Simulation summary

- wurtzite aluminum nitride [P6$_3$mc, #186], O incorporated on the N sublattice adjacent to Zr incorporated on the Al sublattice, charge 0, spin 1, about Cs symmetry, nucleus: N with 4 Al at 1.91 to 1.93 Å and 1 Zr at 2.69 Å, 2.69 Å from the atom with the most spin: r2SCAN on HSE06 geometries (remark: the ground state is unsure; in a test radical the isotropic part was over 25% off the all-electron value) isotropic ¹⁴N hyperfine coupling a 11.7 MHz, axial ¹⁴N hyperfine coupling b (A∥ = a + 2b) -0.88 MHz
- wurtzite GaN [P63mc], Sc on Ga's site next to a vacancy of N, charge -1, spin 1, about Cs symmetry, nucleus: N with 4 Ga at 1.94 to 1.99 Å, 4.33 Å from the atom with the most spin, mean of 2 alike: r2SCAN on HSE06 geometries (remark: the ground state is unsure; in a test radical the isotropic part was over 25% off the all-electron value) isotropic ¹⁴N hyperfine coupling a 8.21 MHz, axial ¹⁴N hyperfine coupling b (A∥ = a + 2b) 0.91 MHz
- boron nitride (BN) [F$\bar{4}$3m, #216], C incorporated on the N sublattice adjacent to O incorporated on the N sublattice, charge +1, spin 1/2, about C1 symmetry, nucleus: N with 4 B at 1.54 to 1.59 Å, 2.6 Å from the atom with the most spin: r2SCAN on HSE06 geometries (remark: in a test radical the isotropic part was over 25% off the all-electron value) isotropic ¹⁴N hyperfine coupling a 6.31 MHz, axial ¹⁴N hyperfine coupling b (A∥ = a + 2b) 3.44 MHz
- beta-Si3N4 [P63/m], Nb on Si's site, charge 0, spin 1/2, about Cs symmetry, nucleus: N with 2 Si at 1.69 to 1.70 Å and 1 Nb at 1.95 Å, 1.95 Å from the atom with the most spin: r2SCAN on HSE06 geometries (remark: in a test radical the isotropic part was over 25% off the all-electron value) isotropic ¹⁴N hyperfine coupling a -2.52 MHz, axial ¹⁴N hyperfine coupling b (A∥ = a + 2b) 1.22 MHz
- HfO2 [Pca21], N on O's site next to N on O's site, charge +3, spin 1/2, on the O site with 3 Hf at a mean 2.10 Å and the O site with 4 Hf at a mean 2.18 Å, about C1 symmetry, nucleus: N with 1 N at 1.17 Å and 3 Hf at 2.24 to 2.70 Å, part of the defect and with the most spin: DD-PBE0 on HSE06 geometries (remark: the electron may be partly the host's own) isotropic ¹⁴N hyperfine coupling a 8.44 MHz, axial ¹⁴N hyperfine coupling b (A∥ = a + 2b) 25.1 MHz, quadrupole coupling eQVzz/h of ¹⁴N 3.59 MHz, net spin on the atom (in its Voronoi cell) 0.464 electrons
- rutile SnO2 [P42/mnm], N on O's site next to N on O's site, charge +2, spin 1, about C1 symmetry, nucleus: N with 1 N at 1.28 Å and 2 Sn at 2.12 to 2.34 Å, part of the defect and with the most spin: PBEsol on HSE06 geometries isotropic ¹⁴N hyperfine coupling a 11.6 MHz, axial ¹⁴N hyperfine coupling b (A∥ = a + 2b) -10.5 MHz, net spin on the atom (in its Voronoi cell) 0.800 electrons
- disilicon dinitride oxide (Si$_2$N$_2$O) [Cmc2$_1$, #36], Al incorporated on the Si sublattice adjacent to Al incorporated on the Si sublattice, charge 0, spin 1, about C1 symmetry, nucleus: N with 2 Si at 1.76 to 1.77 Å and 1 Al at 1.89 Å, 2.91 Å from the atom with the most spin: PBEsol on HSE06 geometries isotropic ¹⁴N hyperfine coupling a 4.96 MHz, axial ¹⁴N hyperfine coupling b (A∥ = a + 2b) 10.7 MHz, quadrupole coupling eQVzz/h of ¹⁴N 2.05 MHz, net spin on the atom (in its Voronoi cell) 0.462 electrons
- hexagonal lanthana, N incorporated on the O sublattice adjacent to Zr incorporated on the La sublattice, charge +1, spin 1/2, on the O site with 6 La at a mean 2.73 Å, about C1 symmetry, nucleus: N with 1 Zr at 2.34 Å, 5 La at 2.64 to 3.26 Å and 1 O at 2.65 Å, part of the defect and with the most spin: DD-PBE0 on HSE06 geometries (remark: this charge is never the stable one) isotropic ¹⁴N hyperfine coupling a 16.1 MHz, axial ¹⁴N hyperfine coupling b (A∥ = a + 2b) 35.6 MHz, quadrupole coupling eQVzz/h of ¹⁴N 5.67 MHz, net spin on the atom (in its Voronoi cell) 0.851 electrons
- α-Al2O3 [R-3c], Ge on Al's site next to N on O's site, charge -1, spin 1/2, about C1 symmetry, nucleus: N with 1 Ge at 1.79 Å and 3 Al at 1.84 to 1.93 Å, part of the defect, 1.79 Å from the atom with the most spin: PBEsol on HSE06 geometries (remark: this charge is never the stable one) isotropic ¹⁴N hyperfine coupling a 27.4 MHz, axial ¹⁴N hyperfine coupling b (A∥ = a + 2b) 5.51 MHz, quadrupole coupling eQVzz/h of ¹⁴N 1.83 MHz, net spin on the atom (in its Voronoi cell) 0.100 electrons
- HZO (HfZrO$_4$) [Pc, #7], La incorporated on the Zr sublattice adjacent to N incorporated on the O sublattice, polar orthorhombic phase, Hf and Zr in alternate (001) planes, charge +1, spin 1/2, on the O site with 2 Hf and 2 Zr at a mean 2.19 Å, about C1 symmetry, nucleus: N with 1 O at 1.35 Å, 1 Hf at 2.14 Å, 1 Zr at 2.17 Å and 1 La at 2.67 Å, part of the defect and with the most spin: r2SCAN on HSE06 geometries (remark: in a test radical the isotropic part was over 25% off the all-electron value) isotropic ¹⁴N hyperfine coupling a 44.4 MHz, axial ¹⁴N hyperfine coupling b (A∥ = a + 2b) 35.7 MHz
- zirconium orthosilicate (ZrSiO$_4$) [I4$_1$/amd, #141], N incorporated on the O sublattice adjacent to P incorporated on the Si sublattice, charge +1, spin 1/2, about Cs symmetry, nucleus: N with 1 P at 1.63 Å and 2 Zr at 2.26 to 2.33 Å, part of the defect and with the most spin: PBEsol on HSE06 geometries isotropic ¹⁴N hyperfine coupling a 17.6 MHz, axial ¹⁴N hyperfine coupling b (A∥ = a + 2b) 33.5 MHz, quadrupole coupling eQVzz/h of ¹⁴N 4.68 MHz, net spin on the atom (in its Voronoi cell) 0.732 electrons
- carbon (C) [Fd$\bar{3}$m, #227], N at a substitutional site adjacent to Si at a substitutional site, charge 0, spin 1/2, about Cs symmetry, nucleus: N with 2 C at 1.44 Å and 1 Si at 1.65 Å, part of the defect, 2.04 Å from the atom with the most spin: hybrid DFT (HSE06) isotropic ¹⁴N hyperfine coupling a 91.8 MHz, axial ¹⁴N hyperfine coupling b (A∥ = a + 2b) 10.3 MHz, net spin on the atom (in its Voronoi cell) 0.182 electrons, net s spin on the atom (in its PAW sphere) 0.029 electrons, net p spin on the atom (in its PAW sphere) 0.124 electrons